compound, symmetry, system, theory, remark, result
zinc-blende Ge0.5Si0.5, F-43m, "Fe interstitial defect, μi = μi(pure element) for every species", r2SCAN with HSE06 band edges, a lower state may be missing; not checked against measurements, formation energy with the Fermi level at midgap 1.88 eV; q minimizing the formation energy E_f(q) at EF = Eg/2 above the VBM 0.00 e
BOC(CH3)(CHC(CH3)(O)) adsorbed on Mo(110), -, -, optB88-vdW//rev-vdW-DF2, "the same calculation in rev-vdW-DF2 missed its lab check; some starts fell apart, so it may be short-lived", "ΔE_form (ref. BH3(g), H2O(g), CH4(g), H2(g)) 1.52 eV"
zinc-blende CdTe, F-43m, "H migration by the interstitial mechanism, path: the lowest for long-range travel, charge +1", DFT (PBEsol), not checked against measurements, "migration barrier 0.40 eV; migration volume (positive if pressure raises the barrier) -10.8 Å³; strain derivative of the migration barrier for biaxial strain in the (001) plane (tensile positive), minimum over orientations 2 meV/%; biaxial strain sensitivity of the activation energy for migration, (001) plane, tension positive, signed maximum over orientations 49 meV/%; lowest (signed) strain coefficient of the migration energy among orientations, under uniaxial tension along [110] 1 meV/%; upper limit over orientations of the slope of hopping barrier versus tensile strain, uniaxial loading along [110] 49 meV/%"
reaction Ni(iPr-dad)* → Ni* + iPr-dad* on Ni-terminated δ-Ni2Si(100) (axes b < a < c), -, "iPr-dad: 1,4-diisopropyl-1,4-diazabutadiene", RPBE//rev-vdW-DF2, an earlier saddle may be higher; the top lies below the separated reactants or products, forward activation barrier from the adsorbed reactant 0.15 eV
gas-phase reaction Sr(OMe)2 → Sr(OMe) + OMe, -, -, a collision-limit estimate on PBE0-D3(BJ), not checked against measurements, "log10 k∞ (s⁻¹), upper bound, 200 °C -22.4; log10 k∞ (s⁻¹), upper bound, 300 °C -15.6; log10 k∞ (s⁻¹), upper bound, 400 °C -10.7"
an isolated pair of neutral Lu and Os atoms, -, lowest electronic state found, scalar-relativistic r2SCAN, -, HOMO energy at 1.6 Å -3.89 eV; HOMO energy at 1.8 Å -3.76 eV; HOMO energy at 2 Å -3.99 eV
AlH3(NEtMe2) adsorbed on α-cristobalite SiO2(101) with 4.9 single silanols per nm², -, "coverage 0.61 per nm², intact", r2SCAN+rVV10, this method missed its lab check, adsorption energy (negative if bound) -0.84 eV
"layer-ordered aluminum-substituted HfO2 in the polar oIII phase (Pca2_1, 12.5 cat.% dopant filling consecutive cation planes in turn normal to a, compensated by V_O on 3.12% of the O sublattice)", -, "zero external stress, Hf28Al4O62 periodic cell, one domain, index 1 for the long axis and 3 for the polar axis, pointing along P relative to fluorite", DFT (r2SCAN), not checked against measurements; the polar phase is strongly distorted, elastic constant C44 88 GPa; elastic constant C55 40 GPa; elastic constant C66 90 GPa
F adatom on free-standing monolayer GaSe, -, -, r2SCAN+rVV10+SOC, the same atoms are lower as another defect; such values missed their lab check, transition level ε(+1/0) measured from the VBM 0.51 eV; donor ionization energy (+1/0) 2.06 eV; (+1/0) charge transition level relative to the vacuum level -5.55 eV; acceptor ionization energy (0/−1) 1.30 eV; transition level ε(0/−1) measured down from the CBM 1.27 eV; (0/-1) charge transition level relative to the vacuum level -4.76 eV
bare TiN(100), -, "reaction [C2H5O]* + MoOCl4 → Cl* + [C2H5O]MoOCl3 at a full inhibitor layer of ethanol (bound by EtOH → C2H5O* + ½ H2; 6.7 per nm²), 1.78 nm² cell, gas at 10 Pa", transition-state theory on r2SCAN+rVV10, "not checked against measurements; each molecule is taken to wait as the bound ion; from a constrained structure, not a true saddle; with estimated vibrations", decadic logarithm of the reaction probability per incident molecule at 400 °C -7.6
gaseous bis(cyclopentadienyl)ruthenium (RuCp2), -, "Ru atom (bonded to 10 C), free molecule", r2SCAN+rVV10, -, interatomic distance between bonded Ru and C atoms 2.18 Å
"initially bare Cu(110), after adsorbing 2.8 O per nm²", -, 0.72 nm² cell, r2SCAN+rVV10, "a rebuilt layer, which a real surface needn't reach; this method missed its lab check on level shifts", Φ 4.54 eV; shift in work function (ΔΦ) caused by the surface modification 0.00 eV